1. amorphous In-Ga oxide (In:Ga = 1:2), O atom (bonded to 1 In and 2 Ga; 2.56 Å from the defect) at interstitial H (charge -1; as a hydroxyl; nearest metals Ga at 2.4 Å, Ga at 2.4 Å, Ga at 2.5 Å, In at 2.6 Å and Ga at 3.1 Å): HSE06 on r²SCAN geometries (remark: such values missed their lab check; a learned potential made the glass; metals trap two of the electrons, and in HSE06 such forms are almost never as stable as charge +1; includes a lasting rearrangement of the glass) ¹⁷O quadrupole coupling constant (C_Q) 6.14 MHz
2. amorphous In-Ga-Zn-O (In:Ga:Zn = 1:4:1), O atom (bonded to 3 Ga; 2.77 Å from the defect) at an O vacancy holding one H (charge -1; as H on metal; the missing O was bonded to 3 Ga; nearest metals Ga at 1.6 Å, Ga at 1.7 Å, Ga at 2.1 Å, Ga at 3.4 Å and Ga at 3.5 Å): HSE06 on r²SCAN geometries (remark: such values missed their lab check; a learned potential made the glass; metals trap two of the electrons, and in HSE06 such forms are almost never as stable as charge +1) ¹⁷O quadrupole coupling constant (C_Q) 5.46 MHz